- ordered AlSe0.5S0.5, two-dimensional structure: DFT (PBE) (remark: doubtful) ionization potential 6.28 eV
- ordered Hf0.2Ti0.8N [R-3m]: GFN1-xTB (tight binding) volume 9.4 Å³ per atom
- fluorite CdF2 [Fm-3m]: DFT (PBE) mean electron effective mass 0.38 electron masses [experiment: electron mass 0.4 m_e]
- Fe3Mn5Pt8 [Amm2]: r2SCAN meta-GGA (remark: not the ground state) density of states within about 0.4 eV of the Fermi level 0.495 states/eV per atom, spin polarisation near the Fermi level -32.84 %, largest spin moment on one atom 3.974 μB
- LaInN2 [P4/mmm]: PET-OMat-S (machine-learned potential) shear modulus (Hill average) 58.48 GPa, Young's modulus (Hill average) 150.4 GPa, elastic constant C11 193.6 GPa, elastic constant C12 57.48 GPa, elastic constant C13 91.08 GPa, elastic constant C33 189.0 GPa
- TiHf2NbO8 [Pmmm], (100) plane strained biaxially by -2.4%: DFT (PBEsol) computed band gap 0.00 eV
- Ce2Pt2CdPb [Cm], +3% biaxial strain in the (001) plane: DFT (PBE) largest spin moment on one atom 0.690 μB, energy relative to the unstrained cell 14.28 meV/atom, mean in-plane stress, positive in tension 2.902 GPa
- TaSnS2 [P63/mmc]: r2SCAN meta-GGA (remark: without LO-TO splitting) highest zone-center phonon frequency 389 cm⁻¹
- YbSi [Cmcm], uniaxial ε_[100] = +1.6%, ε⊥ = 0: DFT (PBEsol) density of states within about 0.2 eV of the Fermi level 0.403 states/eV per atom, energy relative to the unstrained cell 1.812 meV/atom, uniaxial stress, positive in tension 1.617 GPa
- Fe5CrO8 [P2/m]: PBE+U lattice constant a 6.015 Å, lattice constant b 5.977 Å, lattice constant c 8.663 Å, β of the conventional cell 90.40 °
- PtSeTe [P3m1], +2.4% uniaxial strain parallel to [11-20]: DFT (PBEsol) lattice constant a 3.918 Å, lattice constant c 4.881 Å, density 10.13 g/cm³, mean distance to the nearest neighbour 2.592 Å, shortest distance from Te to its first shell of neighbours 2.641 Å, longest distance from Te to its first shell of neighbours 2.659 Å
- KLiBi2O6 [R32], P = 9 GPa: DFT (PBEsol) change in volume -7.328 %